Q: What does DFT-HSE06 give for a Mg–In defect pair (Mg_Hf–In_Hf) in baddeleyite-type hafnium(IV) oxide (remark: the host may rearrange around In_Hf–Mg_Hf(0))?
A: The net spin moment at charge 0 is 1 μ_B.